First-principles data

B8F32Ga7Ni in No. 1 | r²SCAN | mass density: 2.93 g/cc | signed distance to the hull of all other phases (positive above): 84 meV/atom | cohesive energy (E_coh): 4.71 eV per atom
InMo6Se4S4 in P1 | r²SCAN | calculated band gap: 0.00 eV
Cr in Im-3m, (310) surface | r²SCAN | E_surf: 2.67 J/m²; vs experimental value: Cr (bcc, Im-3m): mean surface energy = 2.32 J/m² (best value, extrapolated to 0 K)
AlSbTeZn in No. 160 | DD-RSH-CAM with spin-orbit coupling | calculated lowest direct band-to-band transition energy minus band gap in DD-RSH-CAM: 0.05 eV
Zr2O(PO4)2 in Cmce | HSE06 | calculated smallest direct band-gap energy Eg,dir: 6.16 eV
Te5Ti in No. 63 | r2SCAN+D4 | rigidity modulus: 11 GPa | tensile modulus: 28 GPa
In2OSc6 in No. 225 | r²SCAN | total magnetic moment per atom: 0.42 μ_B/atom
GdTh5 in No. 65, (100) surface plane | r²SCAN | workfunction: 3.35 eV
NiO6TeTi in No. 102 | the spin-polarised Bethe-Salpeter equation (on G0W0's levels from HSE06) | lowest d–d excitation energy from the Bethe–Salpeter equation: 0.86 eV
antiperovskite Ca3BiN in Pm-3m | r2SCAN+rVV10, without spin-orbit coupling, averaged at 300 K, over all directions | average hole effective mass: 0.27 mₑ
GaHo2Sb4 in No. 115 | r2SCAN+rVV10 | atomic volume: 26.4 Å³ per atom
Al2CaNi3 in No. 65, (100) surface plane, no spin | r²SCAN | workfunction: 3.79 eV
In15LaSb16 in No. 8, (043) surface plane | r2SCAN+rVV10 | E_surf: 0.49 J/m²
Hg4In5Se in R-3m, (113) surface | r2SCAN+rVV10 | E_surf: 0.46 J/m²
Na6LiBa2 in C2/m, (10-1) surface | r2SCAN+rVV10 | E_surf: 0.34 J/m²
Mg3O6Ru in No. 148, (3-2-12) surface plane | r²SCAN | workfunction: 6.05 eV